Crystal	Symmetry	Case	Method	Remark	Surface energy σ [J m-2]	experiment
Heusler ScCu$_2$In(110) surface	-	slab thickness = 4.5 Å	WC	doubtful: it includes the strain energy of another functional's geometry	1.62	-
Li$_2$SnN$_2$(10$\bar{1}$1) surface	No. 164	slab thickness = 10.1 Å	revTPSS	doubtful: it includes the strain energy of another functional's geometry	0.90	-
TiGeO$_4$(010) surface	No. 65	slab thickness = 16.3 Å	vdW-DF-cx	doubtful: it includes the strain energy of another functional's geometry	1.26	-
RuVO$_4$(010) surface	No. 65	slab thickness = 9.9 Å	LDA	-	1.26	-
In2PAs	I-42d	(110) surface, 8.4 Å film	PBEsol	-	0.61	-
MgCuP	Pnma	(100) surface, 6.5 Å film	PBEsol	-	1.03	-
SnCdTe2	R-3m	(11-20) surface, 4.3 Å film	SevenNet-0 (machine-learned potential)	-	0.06	-
LaAlGe(110) surface	No. 109	slab thickness = 7.6 Å	r2SCAN	doubtful: it includes the strain energy of another functional's geometry	1.04	-
Cr$_2$In(110) surface	No. 139	slab thickness = 8.5 Å	PBEsol	-	1.61	-
CuPt-ordered In$_{0.5}$Ga$_{0.5}$As(11$\bar{2}$0) surface	No. 160	slab thickness = 10.4 Å	PBE+D3(BJ)	doubtful: it includes the strain energy of another functional's geometry	0.69	-
Y$_4$AgHg$_2$In(11$\bar{2}$0) surface	No. 166	slab thickness = 7.8 Å	r2SCAN	-	0.99	-
ScAu$_3$(0001) surface	No. 194	slab thickness = 7.2 Å	PET-OMat-S (machine-learned potential)	-	0.98	-
ZrTiVN$_3$(11$\bar{2}$0) surface	No. 156	slab thickness = 7.6 Å	MACE-MPA-0 (machine-learned potential)	-	1.98	-
PtTe	R-3m	(10-11) surface, 13.5 Å film	PBEsol	-	0.92	-
CuZn$_2$As$_2$O$_8$(001) surface	No. 2	slab thickness = 12.6 Å	r2SCAN	-	0.38	-
RuRhGa$_2$(110) surface	No. 225	slab thickness = 8.5 Å	PBE	doubtful: it includes the strain energy of another functional's geometry	1.55	-
hexagonal close-packed La(0001) surface	-	slab thickness = 8.9 Å	MACE-MPA-0 (machine-learned potential)	-	0.59	-
PdSi(001) surface	No. 59	slab thickness = 5.0 Å	PET-OMAD-S (machine-learned potential)	-	1.15	-
Pd2LiBi	P4/mmm	(110) surface, 7.2 Å film	PBEsol	-	0.73	-
hcp Al(10$\bar{1}$0) surface	No. 194	slab thickness = 9.9 Å	PBEsol	doubtful: it includes the strain energy of another functional's geometry	0.98	Al (Fm-3m): mean surface energy 1.08 J/m² (at the melting point)
GaAl$_2$P$_2$As(010) surface	No. 44	slab thickness = 11.8 Å	PBEsol	doubtful: it includes the strain energy of another functional's geometry	1.01	-
Sc$_2$InN$_3$(001) surface	No. 71	slab thickness = 4.8 Å	PBEsol	-	3.10	-
CsI3	Pnma	(001) surface, 10.5 Å film	PBEsol	doubtful: it includes the strain energy of another functional's geometry	0.11	-
quartz-type GeO$_2$(0001) surface	-	slab thickness = 11.4 Å	r2SCAN	doubtful: it includes the strain energy of another functional's geometry	0.70	-